Calculated properties

r2SCAN+rVV10 shifted to the HSE06 gap predicts that C22H36N4O12 (P-1) has a refractive index (589 nm, 41° from c) of 1.52, an index of refraction at 589 nm for light polarized almost perpendicular to the ac-plane of 1.63 and a refractive index at 589 nm for light polarized at 42° to a of 1.77.
r2SCAN shifted to the HSE06 gap predicts that TlBa2LaCu2O7 (Pmm2) has a real part of the refractive index for E ∥ a at 589 nm of 2.65, a RI at 589 nm (along b) of 2.32 and a c-axis refractive index at 589 nm of 2.65.
r2SCAN+rVV10 shifted to the HSE06 gap predicts that K2PtI2Br4 (I4/mmm) has an ordinary refractive index at 589 nm of 2.47 and a c-axis refractive index at 589 nm of 3.06.
r2SCAN+U+rVV10 shifted to the HSE06 gap gives TlHgV2Br8 (P1) a refractive index (589 nm, 12° from c) of 2.12, a refractive index at 589 nm nearly parallel to a* of 2.11 and a real part of the refractive index at 589 nm with the electric field 5° off the b axis of 2.50.
r2SCAN+rVV10 shifted to the HSE06 gap gives TlYGeBr6 (P312) an ordinary refractive index at 589 nm of 2.18 and a c-axis refractive index at 589 nm of 2.14.
r2SCAN+rVV10 shifted to the HSE06 gap gives C22H12F8N6NiO2 (P-1) a real part of the refractive index at 589 nm with the electric field 53° off the b axis of 1.51, a refractive index (589 nm, 11° from c) of 2.07 and a refractive index at 589 nm for light polarized at 36° to a of 2.20.
r2SCAN+rVV10 shifted to the HSE06 gap gives C10H8AgCuN5O8 (P-1) a refractive index (589 nm, 34° from c) of 1.66, a refractive index at 589 nm for light polarized at 18° to a of 1.84 and a real part of the refractive index at 589 nm with the electric field 46° off the b axis of 1.98.
r2SCAN shifted to the HSE06 gap gives Li3NpV2Se6 (P-1) a refractive index at 589 nm for light polarized at 30° to a of 2.57, a 589 nm index of refraction with vibration direction nearly normal to (001) of 2.83 and a real part of the refractive index at 589 nm with the electric field 59° off the b axis of 3.31.
r2SCAN+U+rVV10 shifted to the HSE06 gap gives Rb2CuVCl6 (P-3m1) an ordinary refractive index at 589 nm of 1.43 and a c-axis refractive index at 589 nm of 2.08.
r2SCAN shifted to the HSE06 gap predicts that potassium hexafluorozirconate (Cmcm) has a real part of the refractive index for E ∥ a at 589 nm of 1.52, a RI at 589 nm (along b) of 1.50 and a c-axis refractive index at 589 nm of 1.50. As measured, K2ZrF6 (monoclinic, C2/c) has a refractive index of 1.455 (at 589 nm) and a refractive index of 1.466 (at 589 nm).
r2SCAN+U shifted to the HSE06 gap predicts that K2HgUCl6 (R3) has an ordinary refractive index at 589 nm of 1.66 and a c-axis refractive index at 589 nm of 1.67.
r2SCAN shifted to the HSE06 gap predicts that YAgS2 (Pnma) has a real part of the refractive index for E ∥ a at 589 nm of 2.57, a RI at 589 nm (along b) of 2.58 and a c-axis refractive index at 589 nm of 2.67.
r2SCAN shifted to the HSE06 gap gives KYb(NH2)4 (C2/c) a refractive index (589 nm, 57° from c) of 1.58, a RI at 589 nm (along b) of 1.62 and a refractive index at 589 nm for light polarized at 27° to a of 1.63.
r2SCAN+rVV10 shifted to the HSE06 gap gives BaCaMgAs2 (Cmc21) a real part of the refractive index for E ∥ a at 589 nm of 3.40, a RI at 589 nm (along b) of 3.49 and a c-axis refractive index at 589 nm of 3.31.
r2SCAN+rVV10 shifted to the HSE06 gap gives KTl2NpBr8 (C2/m) a refractive index (589 nm, 66° from c) of 2.07, a RI at 589 nm (along b) of 2.08 and a refractive index at 589 nm for light polarized at 22° to a of 2.21.
r2SCAN+rVV10 shifted to the HSE06 gap gives NaBrO2·3H2O (P-1) an index of refraction at 589 nm for light polarized almost perpendicular to the ac-plane of 1.50, a refractive index (589 nm, 46° from c) of 1.58 and a refractive index at 589 nm for light polarized at 43° to a of 1.72.
r2SCAN shifted to the HSE06 gap gives LiCrS2 (P-3m1) an ordinary refractive index at 589 nm of 3.07 and a c-axis refractive index at 589 nm of 2.77.
r2SCAN+rVV10 shifted to the HSE06 gap predicts that C24H21F2NO3 (P1) has a real part of the refractive index at 589 nm with the electric field 23° off the b axis of 1.64, a refractive index at 589 nm for light polarized at 29° to a of 1.82 and a refractive index (589 nm, 22° from c) of 1.92.
r2SCAN+U shifted to the HSE06 gap predicts that Fr2MoF6 (I4/mmm) has an ordinary refractive index at 589 nm of 1.59 and a c-axis refractive index at 589 nm of 1.56.
r2SCAN+U+rVV10 shifted to the HSE06 gap predicts that Na2PbMnCl6 (R3) has an ordinary refractive index at 589 nm of 1.87 and a c-axis refractive index at 589 nm of 1.86.
r2SCAN shifted to the HSE06 gap predicts that potassium hexafluoroiodate (R-3) has an ordinary refractive index at 589 nm of 1.71 and a c-axis refractive index at 589 nm of 1.73.
r2SCAN shifted to the HSE06 gap gives Na2PmYF8 (I-4m2) an ordinary refractive index at 589 nm of 1.47 and a c-axis refractive index at 589 nm of 1.48.
r2SCAN+U shifted to the HSE06 gap gives KPbCeBr6 (P-31c) an ordinary refractive index at 589 nm of 1.74 and a c-axis refractive index at 589 nm of 1.70.
r2SCAN+U shifted to the HSE06 gap predicts that CsNiO2 (C2/m) has a RI at 589 nm (along b) of 1.63, a refractive index at 589 nm for light polarized at 18° to a of 1.96 and a refractive index (589 nm, 19° from c) of 2.35.